Simulation summary

At the DFT-HSE06 level, Cu2ZnSiS2Se2 (C2) shows a calculated largest energy gap near the Fermi level of 2.080 eV and a calculated energy of the lowest unoccupied state relative to the highest occupied state of 2.080 eV.

At the DFT-HSE06 level, a slab cut parallel to the (110) plane of HfZrCSi (≈12-Å-thick layer, indices in the ordered crystal's lattice basis) shows a D(E) averaged from about 0.2 eV below to about 0.2 eV above EF of 0.158 states/eV per atom.

According to DFT-PBEsol, hexagonal Mg3Y2Cu (P63/mmc, #194) has a D(E) averaged from about 0.4 eV below to about 0.4 eV above EF of 1.052 states/eV per atom, a G_VRH of 19.94 GPa, a Hill Young's modulus EH of 52.93 GPa, an elastic constant C11 of 73.51 GPa, an elastic constant C12 of 38.70 GPa and an elastic constant C13 of 38.85 GPa.

According to PBEsol+D3, the (100) facet of tetragonal InAl4N5 (I-4, #82) (14.2 Å thick) has a conduction band minimum below the vacuum level of 4.92 eV.

According to DFT-r2SCAN, monoclinic TiAu9 (C2/m, #12) has a volume per atom of 17.3 Å³/atom.

At the MS-PBEl level, the (001) facet of orthorhombic FeAl (Imma, #74) (16.3 Å thick) (remark: doubtful: the cells may differ in a second way, such as a distortion that only some of them made, so their differences needn't come from the stated change) shows a D(E) averaged from about 0.2 eV below to about 0.2 eV above EF of 0.558 states/eV per atom.

According to DFT-HSE06, orthorhombic PuOsB4 (Cmmm, #65) (remark: not the ground state) has a D(E) averaged from about 0.4 eV below to about 0.4 eV above EF of 0.117 states/eV per atom, a spin polarisation in the vicinity of the Fermi level of 21.49 % and a largest local spin magnetic moment μ_spin of 4.422 μ_B.

At the DFT-PBEsol level, monoclinic Co2Pt3Ni4 (C2/m, #12) shows a net magnetic moment μ of 0.84 μ_B/atom.